With GGA-PBEsol, we obtain for tetragonal In5PAs4 (100) (I-4m2, tetragonal) (t_film = 6.4 Å) an electron affinity χ of 4.59 eV.
Calculations on orthorhombic Hf2ZrSnO8 (Pmmm, orthorhombic) with SevenNet-0 (machine-learned potential) yield a Hill shear modulus of 86.23 GPa, a VRH Young's modulus of 224.4 GPa, a largest normal-mode wavenumber at the simulation cell's Brillouin-zone center of 729.1 1/cm, a ΔH_mix relative to HfSnO4 (Pmmm) and HfZrO4 (Pmmm) of 0.022 meV/atom, a polycrystalline Poisson's ratio ν (Hill average) of 0.301 and a longitudinal wave speed cL in a polycrystal of 6.361 km s⁻¹.
Calculations on monoclinic Ga2AlSbAs2 (C2, monoclinic) with GGA-PBEsol yield a volume per atom of 24.6 Å³/atom.
With LDA, we obtain for a sheet of NbOI2 (C2) (1 layer) (remark: doubtful) an electron affinity χ of 4.59 eV.
Calculations on monoclinic TaNbN2 (Pm, monoclinic) with r²SCAN yield a formation energy per atom of -1.38 eV per atom.
With optB88-vdW, we obtain for a neutral carbon vacancy in rhombohedral Hf2Ti2CN3 (R-3m, rhombohedral) (32-atom supercell, referenced to the pure elements) (remark: doubtful: it includes the strain energy of another functional's geometry) an E_form of 1.63 eV.
With r²SCAN, we obtain for hexagonal NbMnGe (P-62m, hexagonal) a DOS near EF (about ±0.2 eV) of 0.627 states/eV per atom, a spin polarization near EF of -12.92 % and a maximum site-projected spin moment of 2.940 Bohr magnetons.
Calculations on nitrogen on the carbon site in orthorhombic dicobalt carbide (biaxial ε∥ = +3.6% on (001), 25% N) with GGA-PBE yield a unit cell dimension a of 4.516 Å, a cell parameter along the b axis of 4.519 Å, a unit-cell parameter c of 2.790 Å, a ⟨dNN⟩ (dopant site, 6-fold coordination) of 1.899 Å and a ΔV/V (per-atom volumes) of 0.068 %.
Calculations on silver on the nickel site (next to 4 Fe, 4 Mn and 4 Ni) in orthorhombic Mn2Fe3Ni7 (Fmmm, orthorhombic) (x_Ag = 7.14%) with r²SCAN yield a DOS near EF (about ±0.4 eV) of 0.629 states/eV per atom, a spin polarization near EF of -55.12 %, a total spin moment per cell of 43.06 Bohr magnetons and a maximum site-projected spin moment of 3.613 Bohr magnetons.
Calculations on orthorhombic ZrTa2Nb3N6 (Amm2, orthorhombic) with PW91 yield a DOS near EF (about ±0.4 eV) of 0.284 states/eV per atom.
With r²SCAN, we obtain for orthorhombic In3AsSb2 (010) (Imm2, orthorhombic) (t_film = 13.8 Å) an E_surf of 0.44 J m-2.
With GGA-PBEsol, we obtain for a neutral selenium vacancy (site 2 of 2) in trigonal Hg6SSe2Te3 (P3m1, trigonal) (36-atom supercell, referenced to the pure elements) an E_form of 1.40 eV.
Calculations on 1T-Li2MnO2 (0001) (t_film = 20.9 Å) with GGA-PBEsol (remark: doubtful) yield a calculated band gap of 0.37 eV.
Calculations on spinel magnesium indate with GGA-PBE yield a calculated band gap of 1.64 eV.
Calculations on the (010) surface of InGaN2 (Cm) (15.1 Å film) with GGA-PBEsol yield an E_surf of 1.57 J m-2.
With PET-OMat-S (machine-learned potential), we obtain for tetragonal MnCo2Pd (110) (P4mm, tetragonal) (t_film = 7.8 Å) an E_surf of 1.88 J m-2.